* dissociation of adsorbed COOH into adsorbed COH and O on Mo(321): harmonic transition-state theory on RPBE//rev-vdW-DF2 decadic logarithm of the forward rate coefficient in s⁻¹ at 200 °C 3.1, decadic logarithm of the forward rate coefficient in s⁻¹ at 300 °C 4.8, decadic logarithm of the forward rate coefficient in s⁻¹ at 400 °C 5.9, log10 of the reverse rate constant in s⁻¹ at 300 °C, per site at unit coverages -3.9
* bond scission in adsorbed SiHSiH to give 2 SiH* on Ru(10-15): harmonic transition-state theory on r2SCAN+rVV10//rev-vdW-DF2 (remark: the same calculation in rev-vdW-DF2 missed its lab check on barriers; an adsorbate has partly split) decadic logarithm of the forward rate coefficient in s⁻¹ at 200 °C 2.8, decadic logarithm of the forward rate coefficient in s⁻¹ at 300 °C 4.6, decadic logarithm of the forward rate coefficient in s⁻¹ at 400 °C 5.9